Co2Pd7Te6 (space group C2) | DFT (r2SCAN) | volume: 20.9 Å³/atom
Ta3BC2 (space group Pmmm) | DFT (r2SCAN) | formation energy: -0.74 eV/atom
F6InMo (space group #148) | derived from VASP (r2SCAN) and from the RPA on formation and cohesion (on r2SCAN's orbitals) | excess of the RPA's formation energy over the functional's: 0.20 eV per atom
LiSm2Te5Y (space group #36) | DFT (r2SCAN) | density: 6.45 g/cm³ | energy above competing phases: 104 meV/atom | states at Fermi level: 0.03 per eV per atom
K5N3Si (space group #115) | DFT (r2SCAN) (remark: the magnetic order is undecided) | largest atomic moment: 0.18 μB | magnetisation: 0.01 T | size of the spin polarisation at Fermi level: 19 % | lead of parallel spins over the best other order: 2 meV per magnetic atom
CdFNaO (space group #123) | r2SCAN+rVV10 | magnetic moment: 0.00 μB/atom
CdHgMg2Te4 (space group #160) | r2SCAN+rVV10 | magnetic moment: 0.00 μB/atom
AuMnPTi (space group #8) | r2SCAN+rVV10 | volume: 14.2 Å³/atom
FeW (space group #221) | DFT (r2SCAN) | volume: 13.6 Å³/atom
CoNiScSi3Sm2 (space group #36) | DFT (r2SCAN) | density: 6.21 g/cm³ | states at Fermi level: 0.554 per eV per atom
Al2S5Zr (space group #63) | r2SCAN+rVV10 | magnetic moment: 0.00 μB/atom
MgW2CoP4 (space group R3m) | r2SCAN+rVV10 | magnetic moment: 0.00 μB/atom
Ca2O4Si (space group #7) | DFT (r2SCAN) | magnetic moment: 0.00 μB/atom
Cu3Co3O8 (space group C2/m) | r2SCAN+U | volume: 9.4 Å³/atom
MoSr3Te5 (space group #189) | DFT (r2SCAN) | largest atomic moment: 2.15 μB | magnetisation: 0.00 T | lead of parallel spins over the best other order: -99 meV per magnetic atom
Ru3Si (space group #139) | DFT (r2SCAN) | formation energy: -0.13 eV/atom